First-principles data

Crystal  Functional  Result  experimental value
tetragonal Ba$_2$ZnN$_2$(001) covered by B3 BeTe(110), fit 2  r2SCAN+rVV10 with HSE06 band edges  valence band discontinuity ΔE$_v$ (positive if higher in BeTe) -1.75 eV; conduction band discontinuity ΔE$_c$ (positive if higher in BeTe) -0.550 eV  -
cubic GaAs(100) covered by tetragonal ThOS(001)  r2SCAN+rVV10 with HSE06 band edges  valence band discontinuity ΔE$_v$ (positive if higher in ThOS) -2.01 eV; conduction band discontinuity ΔE$_c$ (positive if higher in ThOS) -1.47 eV  -
cubic HfO$_2$(111) covered by rhombohedral MoS$_2$(0001)  r2SCAN+rVV10 with HSE06 band edges  valence band discontinuity ΔE$_v$ (positive if higher in MoS$_2$) 2.23 eV; conduction band discontinuity ΔE$_c$ (positive if higher in MoS$_2$) -1.79 eV  the interface of HfO2 with MoS2: conduction band offset 1.52 eV (HfO2's edge is the higher, monolayer MoS2)
palmierite-type Ba$_3$V$_2$O$_8$(0001) covered by rhombohedral YOF(0001)  r2SCAN+rVV10 with HSE06 band edges  valence band discontinuity ΔE$_v$ (positive if higher in YOF) -1.75 eV; conduction band discontinuity ΔE$_c$ (positive if higher in YOF) -0.428 eV  -
B1 MgO(100) covered by B3 AlSb(110), fit 2  r2SCAN+rVV10 with HSE06 band edges  valence band discontinuity ΔE$_v$ (positive if higher in AlSb) 3.08 eV; conduction band discontinuity ΔE$_c$ (positive if higher in AlSb) -2.06 eV  -
monoclinic Te$_2$O$_5$(10$\bar{1}$) covered by orthorhombic As$_2$O$_5$(110), fit 2  r2SCAN+rVV10 with HSE06 band edges  valence band discontinuity ΔE$_v$ (positive if higher in As$_2$O$_5$) 0.216 eV; conduction band discontinuity ΔE$_c$ (positive if higher in As$_2$O$_5$) 0.670 eV  -
Fm-3m SrS(100) on P42/ncm AuBr(001)  r2SCAN+rVV10 with HSE06 band edges  valence band discontinuity ΔE$_v$ (positive if higher in SrS) 0.692 eV; conduction band discontinuity ΔE$_c$ (positive if higher in SrS) 1.60 eV  -
hexagonal ZnO(11$\bar{2}$0) covered by cubic BeSe(110)  r2SCAN+rVV10 with HSE06 band edges  valence band discontinuity ΔE$_v$ (positive if higher in BeSe) 1.60 eV; conduction band discontinuity ΔE$_c$ (positive if higher in BeSe) 2.42 eV  -